the reaction Ir(cyclo[CCH2CH2CHCHCH2CH2CH])(Cp)* → Ir(Cp)* + cyclo[CCH2CH2CHCHCH2CH2CH]* on Ir(211)
functional: rev-vdW-DF2
remark: the barrier may be far too high, as the path may not begin at the reactant's lowest pose
transition-state Ir–C bond length for the bond being broken: 2.51 angstrom
abs(ν_imag) at the TS, rigid slab: 118 cm⁻¹
net adsorbate charge at the transition state from Bader analysis: -0.15 e
ΔZPE‡ (forward): -0.03 eV

reaction Ir(EtCp)* + H* → Ir* + EtCpH* on Al/Ir-terminated IrAl(110), EtCpH: 1-ethylcyclopentadiene
functional: rev-vdW-DF2
remark: a much lower path may exist; DFT didn't follow the whole path
transition-state Ir–C bond length for the bond being broken: 2.37 angstrom
C···H distance in the TS geometry (bond making): 1.44 angstrom
abs(ν_imag) at the TS, rigid slab: 576 cm⁻¹
net adsorbate charge at the transition state from Bader analysis: -1.23 e
ΔZPE‡ (forward): -0.06 eV

Ir(CO)* dissociation into Ir* and CO* on Si-terminated IrSi(011) (b < a < c setting)
functional: rev-vdW-DF2
transition-state Ir–C bond length for the bond being broken: 2.64 angstrom
abs(ν_imag) at the TS, rigid slab: 122 cm⁻¹
net adsorbate charge at the transition state from Bader analysis: -1.07 e
ΔZPE‡ (forward): -0.03 eV